Simulation summary

Task: estimate the HSE12s+SOC result for a (10-10)-oriented surface of AuNbSe2 [P63/mmc, hexagonal] (8.9 Å film) (remark: doubtful: it includes the strain energy of another functional's geometry).
Answer: surface energy 0.84 J m⁻²

Task: estimate the HSE06 result for the (100) surface of FePd2Ni5 [I4/mmm] (9.1 Å film) (remark: doubtful: it includes the strain energy of another functional's geometry).
Answer: surface energy 1.50 J m⁻²

Q: What does PBEsol give for a (010)-oriented surface of Al6Cu5Ni [Cmmm, orthorhombic] (6.2 Å film)?
A: The surface energy is 1.09 J m⁻².

Q: What does HSE06 give for the (001) surface of TaVB3 [Cmcm] (4.6 Å film) (remark: doubtful: it includes the strain energy of another functional's geometry)?
A: The surface energy is 3.54 J m⁻².

Task: estimate the r2SCAN+D3(BJ)-ATM result for a (110)-oriented surface of ScY2Mg [P4mm, tetragonal] (9.9 Å film).
Answer: surface energy 1.13 J m⁻²

Q: What does vdW-DF3-opt2 give for a (010)-oriented surface of ZrIn2Te3 [C2/m, monoclinic] (19.2 Å film)?
A: The surface energy is 0.60 J m⁻².

Task: estimate the BEEF-vdW result for the (110) surface of IrRhAl2 [Fm-3m] (8.4 Å film) (remark: doubtful: it includes the strain energy of another functional's geometry).
Answer: surface energy 1.93 J m⁻²

Task: estimate the PET-OMAD-S (machine-learned potential) result for a (001)-oriented surface of Mg3SSe2 [Immm, orthorhombic] (11.4 Å film).
Answer: surface energy 0.73 J m⁻²

Q: What does PET-MAD-S 1.6 (machine-learned potential) give for a (100)-oriented surface of MoTa3 [C2/m, monoclinic] (4.6 Å film)?
A: The surface energy is 2.70 J m⁻².

Task: estimate the r²SCAN result for a (110)-oriented surface of AlCuNiTi [F-43m, cubic] (10.4 Å film).
Answer: surface energy 2.03 J m⁻²

Task: estimate the WC result for the (110) surface of CrMn2Si [P4/mmm] (7.9 Å film) (remark: doubtful: it includes the strain energy of another functional's geometry).
Answer: surface energy 2.66 J m⁻²

Q: What does HSE06 give for a (11-20)-oriented surface of VTiZr2C4 [R3m, rhombohedral] (7.9 Å film) (remark: doubtful: it includes the strain energy of another functional's geometry)?
A: The surface energy is 3.11 J m⁻².

Q: What does mBEEF give for a (11-20)-oriented surface of GaZnPdCa [R3m, rhombohedral] (4.3 Å film) (remark: doubtful: it includes the strain energy of another functional's geometry)?
A: The surface energy is 0.94 J m⁻².

Q: What does PBEsol give for a (100)-oriented surface of GaNi2V [I4/mmm, tetragonal] (7.8 Å film)?
A: The surface energy is 2.14 J m⁻².

Q: What does PET-MAD-S 1.6 (machine-learned potential) give for a (11-20)-oriented surface of TlLaSeTe [R3m, rhombohedral] (6.7 Å film)?
A: The surface energy is 0.62 J m⁻².

Q: What does MACE-MPA-0 (machine-learned potential) give for the (110) surface of K3NbO2S2 [Fmm2] (6.9 Å film)?
A: The surface energy is 0.26 J m⁻².